ThSiO4 in P21/c
functional: DFT-r2SCAN
elastic modulus c44: 66.1 GPa
elastic modulus c55: 60.3 GPa
elastic modulus c66: 59.3 GPa
elastic modulus c15: -0.4 GPa
elastic modulus c25: -15.2 GPa
elastic modulus c35: -13.5 GPa

BaYAuSe3 in Cmcm, no. 63
functional: r²SCAN+rVV10
shear modulus of elasticity: 26.1 GPa
Young's modulus E: 67.4 GPa
transverse contraction ratio: 0.29
crystallographic density Dx: 6.92 g cm⁻³
bulk modulus of elasticity: 53.3 GPa
universal elastic anisotropy index: 0.70

Mg8Pt2Cu in C2/m, no. 12
functional: DFT-r2SCAN
L*: 90
CIELAB red-green coordinate a*: -2
b* value: 5
CIELAB chroma C*: 5

RbPuGe2Cl8 in P-1, no. 2
functional: r²SCAN+U
magnitude of ms(Pu) with SOC: 4.53 Bohr magnetons
total spin moment (SOC included): 4.85 μB per formula unit

LaAuGa in Imm2, no. 44
functional: DFT-r2SCAN
B0: 78 GPa

SrAu2(SO4)4 in C2/m, no. 12
functional: DFT-r2SCAN
electron effective mass: 20.00 m_0

BaCuIn6 in P4/mmm, no. 123
functional: DFT-r2SCAN
interband imaginary permittivity ε″ at 3 eV: 15
interband imaginary permittivity ε″ at 5 eV: 3.4

Sc3Rh2PdSn3 in P-62m
functional: DFT-r2SCAN
interband imaginary permittivity ε″ at 0.5 eV: 23
interband imaginary permittivity ε″ at 0.75 eV: 6.1
interband imaginary permittivity ε″ at 1 eV: 10
interband imaginary permittivity ε″ at 1.25 eV: 29
interband imaginary permittivity ε″ at 1.5 eV: 22
interband imaginary permittivity ε″ at 2 eV: 21

Rb2KOBr in P4/mmm, no. 123
functional: r²SCAN+rVV10
effective mass of holes in the a–b plane: 0.98 m_0
m*h,∥c: 8.1 m_0

Y6CuSb2 in P-62m, no. 189
functional: r²SCAN+rVV10
zz component of the Cu electric-field-gradient tensor in its principal axis system: 3.02 ×10²¹ V/m²
asymmetry parameter of the electric field gradient at Cu: 0.00
absolute value of eQV_zz/h at the copper nucleus: 16.1 MHz
highest pure quadrupole resonance frequency of copper: 8.03 MHz
zz component of the Sb electric-field-gradient tensor in its principal axis system: -2.75 ×10²¹ V/m²
asymmetry parameter of the electric field gradient at Sb: 0.00

NiMnFeS3 in P21/m
functional: r²SCAN+rVV10
sulfur 3p occupation number per atom: 4.7
occupied S 3p band center relative to the Fermi level: -4.34 eV

YTi3Fe8 in R3m, no. 160
functional: DFT-r2SCAN
ħω_p: 3.18 eV
√⟨v_F²⟩: 3.13 ×10⁵ m/s
bulk resistivity × electron mean free path: 16.2 ×10⁻¹⁶ Ω m²
smallest intraband plasma frequency: 3.10 eV
ħω_p (max): 3.21 eV
best-axis ρλ: 15.9 ×10⁻¹⁶ Ω m²

La2RuZn in Amm2, no. 38
functional: DFT-r2SCAN
calculated band gap Eg: 0.00 eV

Na3B5O9·H2O in Pca21, no. 29
functional: DFT-r2SCAN
volume per atom: 9.4 A^3/atom

Pb2(CO3)(S2O3) in Pnma
functional: DFT-r2SCAN
n-type DOS effective mass: 1.6 m_0
conduction-band effective DOS at room temperature: 5.3e+19 cm^-3
ΔE to next CB: 0.00 eV
effective mass (holes): 0.78 m_0
hole DOS mass mdh: 0.85 m_0
effective density of states for holes at room temperature: 2e+19 cm^-3

LaFeIrO6 in P312
functional: DFT-HSE06
calculated minimum direct band gap: 1.54 eV